yttrium iridium oxide Y3IrO6 [R-3, #148], (14-50) slab, outermost layer YO2, subsurface YIrO2, from the bulk band edges by r²SCAN -> ionisation energy 3.57 eV
ZnInGaO4 (indium gallium zinc oxide) [R3m, #160], Bi_{Zn}, in the growth that favours it most by r2SCAN with HSE06 band edges (remark: further charges may be stable) -> E_form (E_F at midgap) 0.09 eV
wolframite-type indium tantalate, Ta_{In} by r2SCAN with HSE06 band edges -> no. of unpaired electrons for defect charge +2 0.00, no. of unpaired electrons for defect charge +1 1, no. of unpaired electrons for defect charge 0 2
cesium thulium sulfide CsTmS2 [R-3m, #166], N_{S} by r2SCAN+rVV10 with HSE06 band edges -> no. of unpaired electrons for defect charge +2 1, no. of unpaired electrons for defect charge +1 0.00, no. of unpaired electrons for defect charge 0 1, no. of unpaired electrons for defect charge -1 0.00